- Co87P13 metallic glass: r2SCAN (remark: a learned potential made the glass; this method failed its lab check) phonon thermal conductivity at room temperature 0.94 W/m-K
- Co65Fe22Nb13 metallic glass: r2SCAN (remark: a learned potential made the glass; some cells are partly ordered; this method failed its lab check) phonon thermal conductivity at room temperature 0.93 W/m-K
- Co87Zr13 metallic glass: r2SCAN (remark: a learned potential made the glass; some cells are partly ordered; this method failed its lab check) phonon thermal conductivity at room temperature 0.85 W/m-K
- Fe51Co34Zr15 metallic glass: r2SCAN (remark: a learned potential made the glass; this method failed its lab check) phonon thermal conductivity at room temperature 0.82 W/m-K